Ac8Ru4O19 (P-4)
functional: PBEsol
mass density: 8.52 g/cm^3
formation energy with respect to competing phases: 98 meV per atom

CsRbCu4F12 (#5)
functional: r2SCAN+U+rVV10
mass density: 4.48 g/cm^3
formation energy with respect to competing phases: -6 meV per atom

TaCO4 (P21/c)
functional: r2SCAN
mass density: 5.47 g/cm^3
formation energy with respect to competing phases: 58 meV per atom
E_coh: 6.74 eV atom⁻¹

B34O9S28 (R3)
functional: r2SCAN+rVV10
mass density: 2.41 g/cm^3
formation energy with respect to competing phases: 28 meV per atom
E_coh: 5.49 eV atom⁻¹

Au2ScRuO6 (P-1)
functional: r2SCAN
mass density: 6.37 g/cm^3
formation energy with respect to competing phases: 102 meV per atom
E_coh: 4.71 eV atom⁻¹

Bi3NiO6 (#14)
functional: r2SCAN+U+rVV10
mass density: 9.62 g/cm^3

SrC2 (#187)
functional: PBEsol
mass density: 3.35 g/cm^3
formation energy with respect to competing phases: 257 meV per atom
experimental value: SrC2 (tetragonal, I4/mmm): density 3.2 g/cm³

SrZnTe2 (#31)
functional: r2SCAN
mass density: 5.12 g/cm^3
formation energy with respect to competing phases: 43 meV per atom
E_coh: 3.21 eV atom⁻¹

Ac2MoO5 (#62)
functional: r2SCAN
mass density: 7.59 g/cm^3
formation energy with respect to competing phases: 96 meV per atom
E_coh: 6.41 eV atom⁻¹

NiSnSb2S6 (#12)
functional: r2SCAN+rVV10
mass density: 4.91 g/cm^3
formation energy with respect to competing phases: 26 meV per atom
E_coh: 3.64 eV atom⁻¹

B3NO6 (#1)
functional: r2SCAN
mass density: 1.91 g/cm^3
formation energy with respect to competing phases: 56 meV per atom
E_coh: 5.93 eV atom⁻¹

ScPd4Ga3 (R3)
functional: revTPSS
mass density: 9.32 g/cm^3
DOS at the Fermi level: 0.22 per eV per atom

Ti8MnCu7 (#99)
functional: r2SCAN
mass density: 6.38 g/cm^3
formation energy with respect to competing phases: 50 meV per atom
E_coh: 4.35 eV atom⁻¹
DOS at the Fermi level: 0.57 per eV per atom

Co2Ni4B (#127)
functional: r2SCAN
mass density: 8.71 g/cm^3
formation energy with respect to competing phases: 67 meV per atom
E_coh: 4.97 eV atom⁻¹
DOS at the Fermi level: 0.64 per eV per atom

Mg3Ga2O4 (#6)
functional: r2SCAN
mass density: 4.58 g/cm^3
formation energy with respect to competing phases: 61 meV per atom
E_coh: 4.78 eV atom⁻¹
DOS at the Fermi level: 0.06 per eV per atom

KCu3O4 (#12)
functional: r2SCAN
mass density: 3.82 g/cm^3
formation energy with respect to competing phases: 131 meV per atom
E_coh: 3.82 eV atom⁻¹